First-principles data

Crystal & Space group & Case & Theory & Remark & Result \\
\hline
chalcopyrite CuTlS2 & I-42d & neutral Tl-on-S antisite, 32-atom cell, from the pure elements & optB86b-vdW & doubtful: it includes the strain energy of another functional's geometry & formation energy 0.93 eV \\
Ca3CuIn3Si2 & P31m, #157 & neutral Si(In), supercell size: 27 atoms & r2SCAN & - & mean outward shift of the defect site's first shell of neighbours -0.058 Å; largest shift of a host atom 0.162 Å \\
Ca4In2O & I41/amd & - & r2SCAN & - & density of states within about 0.4 eV of the Fermi level 0.286 states/eV per atom \\
HfNbO4 & P-421m, #113 & - & AM05 & - & density of states within about 0.4 eV of the Fermi level 0.568 states/eV per atom \\
ScCoSn4 & Fmmm & neutral Sc-on-Sn antisite (site 2 of 2), 24-atom cell, from the pure elements & HSE06 & doubtful: it includes the strain energy of another functional's geometry & formation energy -0.97 eV \\
Zr2CoNi & P21/m & (010) surface, 8.0 Å film & TASK & - & work function 3.52 eV \\
D022 Al3Ta & I4/mmm, #139 & Sn(Ta), 1 out of 9 & r2SCAN+rVV10 & - & density of states within about 0.4 eV of the Fermi level 0.269 states/eV per atom \\
Ca2Ge3N4SiSr2 & Pm, #6 & - & HSE06 & doubtful: it includes the strain energy of another functional's geometry & formation energy -0.59 eV/atom \\
ordered Hf0.75Ti0.25Bi & Pmmn, #59 & - & LDA & doubtful: it includes the strain energy of another functional's geometry & formation energy -0.16 eV/atom \\
pyrite-type N2Pd & - & As(Pd), 6.25% As-doped & HSE06 & doubtful: a missing or small moment may come from starting with too little spin, or none & theoretical gap between filled and empty levels 0.000 eV \\
As2NiSr & Cmcm, #63 & - & PBEsol & - & formation energy -0.77 eV/atom \\
Fe2Pt3 & Fdd2, #43 & (100) facet, t_film = 9.2 Å & LDA & - & density of states within about 0.2 eV of the Fermi level 0.961 states/eV per atom; spin polarisation near the Fermi level -55.21 %; largest spin moment on one atom 3.068 μB \\
Au4Pd2Sr & I4/mmm, #139 & (100) facet, t_film = 7.0 Å & r2SCAN & - & surface energy 1.03 J/m2 \\
O4SiTi & - & slab model of the (010) surface, roughly 9 angstroms thick, using the ordered phase's crystallographic axes, outermost oxygen atoms replaced by selenium & PBEsol & - & magnetic moment 0.04 μB/atom \\
TiV3 & P4/nmm, #129 & - & PBEsol & - & volume 13.9 Å³/atom \\
BiCsF6Hg & P312, #149 & (11-20) facet, t_film = 9.4 Å & PBEsol & - & surface energy 0.19 J/m2 \\
HgNaO4P & Cmcm, #63 & Ge(P), 1 out of 4 & B3LYP & - & theoretical widest gap near the Fermi level 1.597 eV; net spin moment of the cell 1 μB; largest spin moment on one atom 0.445 μB \\
Ta2W & I4/mmm & (001) surface, 4.9 Å film & r2SCAN & - & mean distance to the nearest neighbour 2.693 Å; distance between the film's outermost nuclei 2.823 Å; shortest distance between two atoms 2.693 Å \\
Mg2Sn3ZnO6 & Pm & neutral Mg vacancy (site 1 of 2), 24-atom cell, from the pure elements & LDA & doubtful & formation energy 6.33 eV \\
ordered Ge0.875Si0.125 & P-4m2, #115 & In(Ge) (site 1 of 4), 1 out of 28 & PBEsol & - & theoretical gap between filled and empty levels 0.000 eV \\
Au4Ti & C2/m, #12 & Ge(Au), 1 out of 24 & r2SCAN+SOC & doubtful: it includes the strain energy of another functional's geometry & substitution energy 1.39 eV \\
AsGa & P42/mnm, #136 & Sn(As), 1 out of 16 & vdW-DF-C09 & doubtful: it includes the strain energy of another functional's geometry & substitution energy 1.45 eV \\
AsIn6P5 & C2, #5 & (100) facet, t_film = 12.5 Å & r2SCAN & - & surface energy 0.71 J/m2 \\
Sr2Zn2HgAl & P-6m2 & - & r2SCAN & - & volume 26.5 Å³/atom \\